First-principles data

HfZrPtTe6 [P3m1] by HSE06+D3(BJ) → density of electronic states g(E) within roughly 0.4 eV on either side of the Fermi level 0.174 states/eV per atom
Pd14SnSb [P4/mmm], neutral Pd vacancy (site 3 of 5), 32-atom cell by r²SCAN → density of electronic states g(E) within roughly 0.4 eV on either side of the Fermi level 0.939 states/eV per atom
6R-TaSe2, Ta-site Te (Te(Ta)) (site 2 of 2), substitution level 1/8 by optPBE-vdW → density of electronic states g(E) within roughly 0.4 eV on either side of the Fermi level 0.495 states/eV per atom
Ru2Si [Pnma], Cd substituting for Ru (site 2 of 2), 1 in 16 by PBEsol → density of electronic states g(E) within roughly 0.4 eV on either side of the Fermi level 0.755 states/eV per atom
Zn3GaO4 [I-42m], neutral Ga-on-Zn antisite (Ga(Zn)) (site 2 of 2), 32-atom host supercell by HSE06 → density of electronic states g(E) within roughly 0.4 eV on either side of the Fermi level 0.100 states/eV per atom
La2Pd3ZnSn4 [C222], Sn-site Al (Al(Sn)) (site 1 of 3), substitution level 1/12 by r²SCAN → density of electronic states g(E) within roughly 0.4 eV on either side of the Fermi level 0.404 states/eV per atom
BaAu4In6 [P-6m2], In-site Pb (Pb(In)) (11-fold site), substitution level 1/18 by vdW-DF2 (remark: doubtful) → density of electronic states g(E) within roughly 0.4 eV on either side of the Fermi level 0.389 states/eV per atom
Sn4S3Se4Te [Pm] by rVV10 → density of electronic states g(E) within roughly 0.4 eV on either side of the Fermi level 0.182 states/eV per atom